{"compound": "Na5Sn2", "space_group": "R-3m, no. 166", "system": "cell and coordinates from the r²SCAN meta-GGA", "method": "LAK + Boltzmann transport with a constant mean free path", "remark": "not checked against measurements", "transverse orbital magnetoresistance Δρ/ρ at Bλ = 100 T nm (averaged over three axes) [%]": 0.48, "transverse orbital magnetoresistance Δρ/ρ at Bλ = 1000 T nm (averaged over three axes) [%]": 24, "orbital magnetoresistance with field parallel to current (average of three axes, B times mean free path = 100 T nm) [%]": 0.28, "orbital magnetoresistance with field parallel to current (average of three axes, B times mean free path = 1000 T nm) [%]": 15}
{"compound": "amorphous indium gallium zinc oxide with an atomic ratio of In:Ga:Zn = 1:1:2", "system": "In atom (neighbours O at 2.14, 2.16, 2.18, 2.21, 2.22 and 2.44 Å; nearest metal In at 3.20 Å; 5.08 Å from the defect) at an O vacancy (charge +1; the missing O was bonded to 2 In and 2 Zn; nearest metals Zn at 1.7 Å, In at 2.3 Å, In at 2.8 Å, Zn at 3.1 Å and Ga at 3.1 Å)", "method": "LAK on r²SCAN geometries", "remark": "not checked against measurements; a learned potential made the glass; it may ionize in a larger cell; the isotropic part lacks core polarization; this form is never the stable one in HSE06", "isotropic hyperfine constant A_iso of ¹¹⁵In [MHz]": 91.0, "principal value of A(¹¹⁵In) with the smallest magnitude [MHz]": 90.0, "principal ¹¹⁵In hyperfine coupling constant of intermediate magnitude [MHz]": 90.0, "largest-magnitude principal value of the ¹¹⁵In hyperfine tensor [MHz]": 94.0}
{"compound": "magnesium on hafnium's site in a stack of monoclinic HfO2(010) sandwiched between TiN(001) electrodes", "system": "in m-HfO2, 3.2 Å from the outermost atomic plane of the electrode at interface 1, coordinated by 7 O, 9.4×10¹³ cm⁻²", "method": "r²SCAN", "remark": "one site in one model; only its sign was checked against measurements", "change in the barrier to electrons at the gate electrode (positive when the effective work function goes up) [eV]": 0.39}
{"compound": "Si occupying one In site near the interface between (001)-oriented bixbyite In2O3 and an amorphous Al2O3 overlayer", "system": "site in bixbyite In2O3, depth 3.7 Å, origin at interface 1", "method": "TASK", "remark": "one site in one model; shallow levels aren't counted", "stable net charge for E_F anywhere between E_v and E_c of bixbyite In2O3 [e]": 1}